{"compound": "β-Ga2O3 (C2/m) with P on 8.33% of the Ga sites (3.2×10²¹ cm⁻³)", "system": "periodic array of neutral dopants, site beside 4 O, at the undoped r2SCAN lattice, site symmetry m, no spin-orbit coupling", "method": "LAK on r2SCAN geometries", "remark": "not checked against measurements; another form is close in energy, and other methods may prefer it; the conduction band edge is ill-defined", "doping-induced shift of the lowest level of the split conduction band edge [eV]": -1.830, "unfolding weight of the lowest-energy CBM sublevel [%]": 22, "change in energy on doping of the second-lowest level arising from the conduction band edge splitting [eV]": 0.461, "spectral weight of the second-lowest level of the split conduction band edge [%]": 72}
{"compound": "amorphous oxide of In and Zn in the atomic ratio 5:1", "system": "Zn atom (bonded to 4 O at 1.91 to 2.04 Å), melt-quench model no. 4, without defects", "method": "LAK on r2SCAN geometries", "remark": "such values missed their lab check; a learned potential made the glass", "⁶⁷Zn quadrupolar coupling constant C_Q [MHz]": 29.6}
{"compound": "aluminum nitride", "system": "Li–B complex (Li_Al–B_Al), charge -1, spin 1/2, about C1 symmetry, nucleus: N with 4 Al at 1.88 to 1.90 Å, 2.93 Å from the atom with the most spin", "method": "DFT-HSE06", "¹⁴N HFC principal value Aii (lowest in magnitude) [MHz]": 0.47, "intermediate-magnitude principal value of the ¹⁴N hyperfine tensor [MHz]": 0.48, "largest-magnitude principal value of the ¹⁴N hyperfine tensor [MHz]": 4.76, "core polarisation term of the ¹⁴N isotropic HFCC [MHz]": -1.24}
{"compound": "(100)-oriented TiN with 1.4 × 10¹⁴ fluorine atoms/cm² added to its bare surface", "system": "recoil ejection of TiF from the surface, 8.762 eV center-of-mass recoil of TiF along the outward normal, with its Ti atom 1.83 Å below the highest atom and 5 Ti-N bonds to the substrate, cell area 0.71 nm², T = 0 K, one trajectory", "method": "r2SCAN molecular dynamics", "spin magnetic moment within the atom-centered spheres of the TiF at 10.25 fs into the trajectory [Bohr magnetons]": 0.00, "spin magnetic moment within the atom-centered spheres of the TiF at 22 fs into the trajectory [Bohr magnetons]": 0.68, "spin magnetic moment within the atom-centered spheres of the TiF at 35.47 fs into the trajectory [Bohr magnetons]": 1.25, "spin magnetic moment within the atom-centered spheres of the TiF at 51.57 fs into the trajectory [Bohr magnetons]": 1.62, "spin magnetic moment within the atom-centered spheres of the TiF at 74.03 fs into the trajectory [Bohr magnetons]": 1.83, "spin magnetic moment within the atom-centered spheres of the TiF at 104.9 fs into the trajectory [Bohr magnetons]": 1.95}
{"compound": "surface reaction SiH4_ad → SiH3_ad + H_ad on Si-terminated NbSi2(10-12) in the presence of 16.9 coadsorbed Nb per nm²", "system": "1.53 nm² surface supercell", "method": "harmonic transition-state theory on rev-vdW-DF2", "remark": "this method missed its lab check on clean surfaces' barriers; the surface itself rearranges; the layer rearranges into a lower form than its reference; an adsorbed state may be short-lived; it may split as it lands; counts from the reactant's rearranged layer; the layer is metastable", "log10 of the forward rate constant in s⁻¹ at 200 °C": 12.9, "log10 of the forward rate constant in s⁻¹ at 300 °C": 12.9, "log10 of the forward rate constant in s⁻¹ at 400 °C": 12.9}
{"compound": "monoclinic hafnium dioxide", "system": "Y–C complex (Y_Hf–C_O), charge 0, spin 1/2, on the O site with 3 Hf at a mean 2.08 Å, about C1 symmetry, nucleus: Hf with 7 O at 2.05 to 2.22 Å, 3.09 Å from the atom with the most spin", "method": "r2SCAN on HSE06 geometries", "atomic spin population (Voronoi partitioning) [electrons]": 0.007}
{"compound": "gas-phase reaction TaCl5(NH3) → TaCl5 + NH3", "method": "ωB97M-V//PBE0-D3(BJ)", "remark": "not checked against measurements", "free energy change ΔG for the reaction at 700 K, 1 bar [kJ mol⁻¹]": 18}
{"compound": "non-crystalline In–Ga–Zn oxide with [In]:[Ga]:[Zn] = 5:1:6", "system": "O atom (neighbours Zn at 1.88 Å (which has 3 O), In at 2.06 Å (4 O), In at 2.12 Å (5 O); 2.43 Å from the defect) at an O vacancy (charge +2; the missing O was bonded to 3 In and 1 Ga; nearest metals In at 2.4 Å, In at 2.5 Å, Ga at 2.6 Å, In at 2.8 Å and Zn at 3.4 Å)", "method": "r2SCAN with a full core hole", "remark": "such values missed their lab check; a learned potential made the glass", "shift in the O K-edge absorption threshold with respect to the same atom without the defect [eV]": -0.13, "O K-edge NEXAFS centroid shift referenced to the same atom without the defect [eV]": -0.26}